Computed values

[r²SCANh] Fr2AgBi (Cmcm): calculated band gap = 1.1 eV